Computed values

compound & system & functional & remark & binding energy offset of the hafnium 4f7/2 photoemission peak from the substrate's own peak [eV] \\
\hline
HfO2(-111) (monoclinic, hydroxylated, 2.3 terminal OH nm⁻² + 2.3 bridging OH nm⁻²) & Hf atom (in C9H17HfN2O3; bonded to 2 N and 3 C, and to 2 O of the surface) of the adsorbed product of the step O-Hf(C5H5)(NMe2)2* + O3 → O-Hf(NMe2)2(C5H5O3)* (earlier: HfCp(NMe2)3 binds at O-H and loses NMe2 as HNMe2), surface coverage 0.76 nm⁻² & PBEsol ΔSCF on r2SCAN+rVV10 geometries & its lab check passed, but had no case like this; the product may have lower forms; less sure for a transition metal in a compound & -0.52 \\